compound; space group; method; remark; result; experiment
P63/mmc WSe2(0001) on Fm-3m SnTe(110), fit 2; -; r2SCAN+rVV10; -; "work of separation 0.295 J/m²; shortest distance across the interface 3.59 angstrom; interfacial dipole energy -0.0549 eV"; -
Fm-3m ZrB₁₂(110)/P6₃/mcm Ti₅Si₃(10-10) interface; -; r2SCAN+rVV10; -; "work of separation 5.22 J/m²; shortest distance across the interface 2.21 angstrom; V_CPD 0.448 eV"; -
Fm-3m Li₂S(110) with a Fd-3m Lu₂Sn₂O₇(110) overlayer; -; r2SCAN+rVV10 with HSE06 band edges; -; "barrier height for holes going from Lu₂Sn₂O₇ to Li₂S -1.15 eV; barrier height for electrons going from Li₂S to Lu₂Sn₂O₇ -1.02 eV"; -
P63/mmc RhTe(10-11) on Pnma SrZnO2(100), fit 2; -; r2SCAN+rVV10; -; "shortest distance across the interface 2.05 angstrom; interfacial dipole energy 0.853 eV"; -
film of P2₁/m HfTe₃(10-1) on I-42d AgAlTe₂(101); -; r2SCAN+rVV10 with HSE06 band edges; this method failed a lab check: a barrier's change between two metals on one substrate; "n-type Schottky barrier 1.49 eV; p-type Schottky barrier 0.468 eV"; -
Lu(SeO₃)F; P-1; r2SCAN+rVV10; -; ΔE_f -2.58 eV per atom; -
P-4m2 AlGaAs2(100) [zincblende (110)] on P63/mmc SrCuAs(10-10); -; r2SCAN+rVV10; -; "work of separation 0.746 J/m²; shortest distance across the interface 2.28 angstrom; interfacial dipole energy 0.665 eV"; -
C2/c Nb₂O₅(100)/Cmc2₁ Ca₃Ti₂O₇(110) interface; -; r2SCAN+rVV10; -; "work of separation 1.56 J/m²; shortest distance across the interface 1.96 angstrom; interfacial dipole energy 1.79 eV"; -
CaO₃; Aea2; r2SCAN+rVV10; -; "density 3.08 g/cm3; signed distance to the hull of all other phases (positive above) 83 meV/atom; crystal binding energy relative to isolated atoms 4.29 eV per atom"; -
Cmcm LaRh(111)/I4₁/amd YVO₄(110) interface; -; r2SCAN+rVV10; -; "shortest distance across the interface 2.18 angstrom; interfacial dipole energy -1.58 eV"; -
I4/mmm WSi₂(110)/I4/mmm MoSi₂(110) interface, coincidence cell 2; -; r2SCAN+rVV10; -; "work of separation 5.33 J/m²; shortest distance across the interface 2.60 angstrom; V_CPD 0.157 eV"; -
Ni(111) bonded to MgO(001); -; r2SCAN+rVV10; this method failed a lab check: a work of adhesion's change between two substrates; "work of separation 1.08 J/m²; adhesion energy W_ad (capped at twice the metal's surface energy) 1.08 J/m²; contact angle 124 degrees"; Ni on MgO: work of adhesion = 0.788 J/m² (liquid metal, sessile drop)
film of Fd-3m PrMg₂(111) on P-3m1 CaMg₂Bi₂(0001); -; r2SCAN+rVV10 with HSE06 band edges; "this method failed a lab check: a barrier's change between two metals on one substrate; 4f levels left out"; n-type Schottky barrier 0.264 eV; -
ferroelectric strontium bismuth niobium oxide; -; DFT-r2SCAN; -; "density 7.13 g/cm3; signed distance to the hull of all other phases (positive above) -18 meV/atom; crystal binding energy relative to isolated atoms 5.69 eV per atom"; density = 7.293 g/cm³ (orthorhombic Aurivillius, ceramic, X-ray density, XRD Rietveld refinement)
I-43d Cu15Si4(110) on P-3m1 ZrS2(0001); -; r2SCAN+rVV10; -; "shortest distance across the interface 2.25 angstrom; interfacial dipole energy -0.943 eV"; -
I-42m Cu₂CdGeTe₄(001) with a P-3m1 Mg₃Sb₂(10-11) overlayer; -; r2SCAN+rVV10 with HSE06 band edges; -; "barrier height for holes going from Mg₃Sb₂ to Cu₂CdGeTe₄ 0.465 eV; barrier height for electrons going from Cu₂CdGeTe₄ to Mg₃Sb₂ 0.458 eV"; -